Simulation summary

Within PBEsol, Cu<sub>2</sub>GaAlO<sub>4</sub> (P-3m1) (+1% uniaxial strain along [11-20]) (remark: without LO-TO splitting) is found to have a top optical phonon of 773 cm⁻¹.

VCuO<sub>4</sub> (Imma) (+3% uniaxial strain along [001], other dimensions held) was studied in PBE, where its energy relative to the unstrained cell equals 0.164 meV/atom and its uniaxial stress, positive in tension equals 0.572 GPa.

Within r²SCAN+rVV10, GaSbBN<sub>3</sub> (P3m1) (on the lattice of GaAlBN3) is found to have a computed band gap of 0.00 eV.

Within PBEsol, trigonal Hg2Zn2SeSTe2 (P3m1) (uniaxial strain ε = +1.5% along [0001]) is found to have a volume of 27.7 Å³ per atom.

RbKNb<sub>2</sub>O<sub>6</sub> (P4/mmm) was studied in PBEsol, where its shear modulus (Hill average) equals 121.0 GPa, its Young's modulus (Hill average) equals 299.3 GPa, its elastic constant C11 equals 343.4 GPa, its elastic constant C12 equals 143.9 GPa and its elastic constant C13 equals 79.85 GPa.

Within LDA, In<sub>2</sub>AlP<sub>2</sub>As (Imm2) is found to have an energy of formation of -0.32 eV per atom.

Within PBE, CsVO2 (P4/mmm) (remark: not the ground state) is found to have a density of states within about 0.2 eV of the Fermi level of 0.875 states/eV per atom, a mean Fermi velocity of 2.350 10⁵ m/s, a spin polarisation near the Fermi level of 68.31 % and a largest spin moment on one atom of 2.341 μB.

W<sub>2</sub>NiPt (Pmm2) was studied in r²SCAN, where its density equals 17.99 g/cm³, its mean distance to the nearest neighbour equals 2.687 Å, its lattice constant a equals 2.700 Å, its lattice constant b equals 4.378 Å, its lattice constant c equals 4.852 Å and its mean distance from the Ni site to its 12 nearest neighbours equals 2.719 Å.

Within rVV10, CoNiSn<sub>2</sub> (Pmm2) (-1.2% uniaxial strain along [100]) is found to have a net moment of 0.11 μB per atom.

Within PET-OMat-S (machine-learned potential), NiAs-type CrSb (P6<sub>3</sub>/mmc) (+1% uniaxial strain along [11-20]) is found to have an energy relative to the unstrained cell of 0.519 meV/atom and a uniaxial stress, positive in tension of 0.805 GPa.

Within PBEsol, CaYPS (P4/mmm) is found to have a bulk modulus of 76 GPa.

MgZnO<sub>2</sub> (Cm) (+2% biaxial strain in the (100) plane) was studied in PBEsol, where its volume equals 12.0 Å³ per atom.